Computed values

Si on S's site in free-standing monolayer 2H-WS2 by dielectric-dependent range-separated hybrid r²SCAN → favoured charge state q for E_F in the middle of the gap -1 e, highest thermodynamically stable charge state 1 e, most negative thermodynamically stable charge -1 e
free-standing 2H-WSe2 monolayer with Co at the W site by rev-vdW-DF2 → favoured charge state q for E_F in the middle of the gap 0.00 e
Cl substituting for S in an isolated 2H-MoS2 monolayer biaxially compressed by 2% by r²SCAN+rVV10 → favoured charge state q for E_F in the middle of the gap 1 e
Ti substituting for B in free-standing single-layer h-BN by HSE06 hybrid DFT → favoured charge state q for E_F in the middle of the gap 0.00 e, highest thermodynamically stable charge state 1 e, most negative thermodynamically stable charge -1 e